We ran PBE+D3(BJ) on AlBNSb (P-6m2) and found that its elastic constant C44 is 15.88 GPa.
When rhombohedral Mg₅Hg₂S₆Te (R3m) is calculated with PET-OMat-S (machine-learned potential), the elastic constant C44 is 14.69 GPa, the Poisson's ratio (Hill average) is 0.343, the longitudinal speed of sound in a polycrystal is 4.299 km/s, the transverse speed of sound in a polycrystal is 2.101 km/s and the elastic Debye temperature is 238.3 K.
We ran Stillinger-Weber (force field) on rhombohedral ZnHg₄S₅ (R3m) and found that its elastic constant C44 is 23.12 GPa, its Poisson's ratio (Hill average) is 0.347, its longitudinal speed of sound in a polycrystal is 3.959 km/s, its transverse speed of sound in a polycrystal is 1.918 km/s and its elastic Debye temperature is 222.6 K.
When rhombohedral Ga₄InN₅ (R3m) is calculated with GFN1-xTB (tight binding), the elastic constant C44 is 42.83 GPa.
We ran MACE-MPA-0 (machine-learned potential) on hexagonal Sn₂CoMn (P6/mmm) and found that its elastic constant C44 is 61.70 GPa.
When trigonal B₂NP (P3m1) is calculated with DFT-PBEsol, the elastic constant C44 is 167.7 GPa.
We ran PET-MAD-S 1.6 (machine-learned potential) on tetragonal AlInLi₂Se₄ (I-4) and found that its elastic constant C44 is 26.26 GPa, its Poisson's ratio (Hill average) is 0.289, its longitudinal speed of sound in a polycrystal is 3.871 km/s, its transverse speed of sound in a polycrystal is 2.110 km/s and its elastic Debye temperature is 240.4 K.
We ran PET-OMat-S (machine-learned potential) on tetragonal Hg₅S₃Te₂ (I-4m2) and found that its elastic constant C44 is 20.67 GPa, its Poisson's ratio (Hill average) is 0.347, its longitudinal speed of sound in a polycrystal is 2.892 km/s, its transverse speed of sound in a polycrystal is 1.399 km/s and its elastic Debye temperature is 149.5 K.